First-principles data

With RPBE//rev-vdW-DF2, we obtain for the reaction Ti(N(CH3)2)3(Cp)* → Ti(cyclo[CCHCHCHCH])(N(CH3)2)3* + H* on Si-terminated C54-TiSi2(111) (remark: the reactant is unbound in this method, so this means little) an activation energy from the adsorbed reactant of 1.35 eV.